Computed values

Calculations on an O atom (bonded to 1 In, 1 Ga and 1 Zn; 3.82 Å from the defect) at interstitial H (charge -1; as H on metal; nearest metals Ga at 1.6 Å, Zn at 1.8 Å, Zn at 2.9 Å, Ga at 3.1 Å and Zn at 3.5 Å) in InGaZnO4 (amorphous) with HSE06 on r²SCAN geometries (remark: such values missed their lab check; a learned potential made the glass; usually not the lowest form at this charge; includes a lasting rearrangement of the glass; the sign means little, as η is near 1) yield a ¹⁷O NMR quadrupolar coupling parameter C_Q of -4.99 MHz.